First-principles data

According to r2SCAN+D3(BJ), Mg₃Te₂Se in Immm has a volume of 24 Å³/atom.

According to PBEsol, TiMo₂Si₂C₅ in P3m1 has a volume of 12 Å³/atom.

According to HSE06, BeHgZn₂S₄ in R3m has a volume of 20 Å³/atom.

According to r²SCAN, BaGaGeF in P4/nmm has a volume of 22 Å³/atom.

According to r²SCAN, ZrNbRuN₃ in P6₃22 has a volume of 11 Å³/atom.

According to LDA, Si2Ge3 in Imma has a volume of 21 Å³/atom.

According to rVV10, SnC₂O₄ in C2/c has a volume of 13 Å³/atom.

According to PET-OMat-S (machine-learned potential), TiRh₂Ge₂ in I4/mmm ((001) in-plane biaxial strain of +3%) has a volume of 17 Å³/atom.

According to PBEsol, LaAg₂Au₂In in Imm2 has a volume of 20 Å³/atom.

At the LDA level, LiInRuH₆ in P312 shows a volume of 9 Å³/atom.

At the r²SCAN level, HfTaNbIr in F-43m shows a volume of 17 Å³/atom.

According to r2SCAN+rVV10, CuInZrSe₃ in P2₁/m has a volume of 24 Å³/atom.